Y3Sc3FeP2 [Amm2] was studied in PET-OMat-S (machine-learned potential), where its VRH shear modulus G equals 34.22 GPa, its Young's modulus (Voigt–Reuss–Hill average) equals 87.83 GPa, its highest zone-center phonon frequency of the computed cell equals 262.2 1/cm, its ν_VRH equals 0.283, its vL (polycrystal) equals 4.991 km s⁻¹ and its polycrystalline transverse sound velocity equals 2.744 km s⁻¹. Within MACE-MPA-0 (machine-learned potential), Mg3ZnCd2O6 [Pm] is found to have a VRH shear modulus G of 33.12 GPa, a Young's modulus (Voigt–Reuss–Hill average) of 89.23 GPa, a highest zone-center phonon frequency of the computed cell of 544.7 1/cm, a MgZnO2–MgCdO2 mixing energy (Pm endmembers as reference) of 2.607 meV per atom, a ν_VRH of 0.347 and a vL (polycrystal) of 5.526 km s⁻¹.